Simulation summary

[r2SCAN meta-GGA] monoclinic TcCsH8 (Cc, #9): Bader charge on H = -0.23 e
[r2SCAN+rVV10] monoclinic CaSiO4H2 (Cc, #9): ρ = 2.89 g cm⁻³, decomposition energy (negative if stable) = -1 meV/atom, crystal binding energy relative to isolated atoms = 5.37 eV/atom [measured: CaSiO2.5(OH)(H2O)0.5 (alloy, suolunite, Fdd2): density 2.707 g/cm³ (X-ray density)]